Simulation summary

[HSE12] Sc3Rh4Cu (space group R-3m), (10-10) surface, d_slab = 5.1 Å (remark: doubtful: it includes the strain energy of another functional's geometry): surface formation energy = 2.0 J/m2
[PBEsol+DMFT] NiIn2Te4 (space group I-4), neutral In vacancy (site 2 of 2), 35-atom cell: max. long-lived d moment (PM state) = 0.560 μ_B, largest unscreened (instantaneous) d-shell local moment = 1.043 μ_B
[PBEsol] NbFeNi2 (space group I4/mmm), (100) surface, d_slab = 7.2 Å: surface formation energy = 2.7 J/m2
[HSEsol] ScAlTa2O8 (space group Cmmm): calculated band gap E_g = 3.9 eV
[r²SCAN] Na2HgBr4 (space group Cmmm), v_Na⁰ center, vs. pure elements, 28 atoms/cell: formation enthalpy = 4.5 eV
[r²SCAN] famatinite-type Cu3SbSe4, Mn_Cu center (site 2 of 2), 1 out of 12: DOS near E_F (about ±0.4 eV) = 0.350 states/eV per atom, spin polarization around the Fermi energy = -1.37 %, net magnetic moment of the simulation cell (spin only) = 4.723 μ_B, max. atomic spin moment m_s = 4.331 μ_B
[HSE06] TiCrN (space group P4/nmm): DOS near E_F (about ±0.2 eV) = 0.436 states/eV per atom
[optB88-vdW] Al4Hf2ZrC6 (space group R3m), Si_C center (site 2 of 6), 1 out of 24 (remark: doubtful: it includes the strain energy of another functional's geometry): substitutional energy = 3.3 eV
[HISS] Na8Cu5O10 (space group Cm), v_Na⁰ center (site 4 of 5), 46-atom supercell: net magnetic moment of the simulation cell (spin only) = 5 μ_B, max. atomic spin moment m_s = 0.736 μ_B
[PBEsol] Sc2ZrO (space group P6_3/mmc), (10-10) surface, d_slab = 10.9 Å: electron work function = 3.1 eV
[HSE06] Mg3ZnGa4 (space group P-1), Ga_Mg⁰ center (12-fold site), vs. pure elements, 32 atoms/cell (remark: doubtful: it includes the strain energy of another functional's geometry): formation enthalpy = 0.1 eV
[HSE06] Zn5SeTe4 (space group Cm), (010) surface, d_slab = 6.4 Å: calculated smallest direct gap = 2.743 eV
[r2SCAN+D3(BJ)] Hg3In2GaTe3I3 (space group P31m): compression modulus = 20 GPa
[WC] cubic CaSiO3 perovskite (space group Pm-3m), W_Ca center, 1 out of 8: net magnetic moment of the simulation cell (spin only) = 4 μ_B, max. atomic spin moment m_s = 2.540 μ_B
[r²SCAN] InAl3AsP3 (space group Pmm2): calculated band gap E_g = 1.7 eV
[r2SCAN+D3(BJ)-ATM] Rb2AgNbS4 (space group Fddd), (010) surface, d_slab = 16.9 Å: calculated smallest direct gap = 1.819 eV